Simulation summary

Compound; Space group; System; Method; Remark; Result
ZnZrF6; R-3; +1.6% uniaxial strain along [0001]; PBEsol; without LO-TO splitting; highest Γ-point phonon frequency 650 cm-1
RbRhSe2; R-3m; -; MACE-MPA-0 (machine-learned potential); -; formation enthalpy -0.68 eV/atom
Fe6PbSi; P4/mmm; -; AM05; -; "near-Fermi-level density of states (DOS, window half-width ≈ 0.2 eV) 0.806 states/eV per atom; degree of spin polarisation around E_F -35.48 %; largest single-site spin moment (m_max) 2.625 μB"
Mg2Zr3In3; C222; -; vdW-DF2; -; near-Fermi-level density of states (DOS, window half-width ≈ 0.4 eV) 0.979 states/eV per atom
Co2GeSi2; P-3m1; on the lattice of Co2Ga2Ge; PBEsol; -; "near-Fermi-level density of states (DOS, window half-width ≈ 0.2 eV) 0.408 states/eV per atom; direction-averaged Drude plasma frequency 3.308 eV; intraband plasma frequency ω_p (E ∥ ab) 3.637 eV; c-axis Drude plasma frequency 2.523 eV; ρ_0λ averaged over transport directions 18.62 10⁻¹⁶ Ω m²; in-plane ρλ product 16.02 10⁻¹⁶ Ω m²"
CGe7; Amm2; +0.8% biaxial strain in the (001) plane; HSE06; -; volume per atom 20.2 Å³ per atom
CuInNi; F-43m; -; HSE06; -; volume per atom 16.6 Å³ per atom
CdHg2ZnTe4; P-4m2; -; MS-B86bl; -; formation enthalpy -0.32 eV/atom
BiOS2Sb; P4/nmm; -; r2SCANh; -; computed VBM–CBM gap 0.69 eV
AlB4N5; I-4m2; -; PBEsol+D3(BJ); -; computed lowest direct bandgap 3.570 eV
IO3Rb; R3m; -; r2SCAN; -; frequency of the lowest Γ-point optical mode (negative values denote imaginary frequencies) 80.60 cm-1
Cu2ZnSnSe3Te; Cm; -1.2% biaxial strain in the (001) plane; PET-MAD-S 1.6 (machine-learned potential); without LO-TO splitting; highest Γ-point phonon frequency 216 cm-1